Calculated properties

Calculations on the reaction CH3NH* → CH3N* + H* on N-terminated ε-TaN(10-11) with rev-vdW-DF2 yield a N-H distance in the transition state (breaking bond) of 1.43 Å, a magnitude of the transition state's imaginary frequency (rigid slab) of 1329 cm-1, a net Bader charge on the adsorbate in the transition state of -1.00 e and a zero-point correction to the forward barrier of -0.19 eV. With rev-vdW-DF2, we obtain for the Langmuir–Hinshelwood step NH₃* + I* → NH₂* + HI* on the Si-terminated (101̄1) plane of hexagonal-phase MoSi₂ a N-H distance in the transition state (breaking bond) of 1.57 Å, a H-I distance in the transition state (forming bond) of 1.77 Å, a magnitude of the transition state's imaginary frequency (rigid slab) of 514 cm-1, a net Bader charge on the adsorbate in the transition state of -0.67 e and a zero-point correction to the forward barrier of -0.21 eV.